[LDA] rock-salt MgO with 2 Be for Mg in 16 formula units, one quasi-random cell, (111) film at -2% biaxial strain, space group P1, pseudocubic axes a ≤ b ≤ c (remark: the same calculation in r2SCAN+rVV10 missed its lab check; r2SCAN+rVV10 missed a lab check of how strain shifts anatase's soft mode): wavenumber of the soft transverse optical phonon polarised along c = 491 cm⁻¹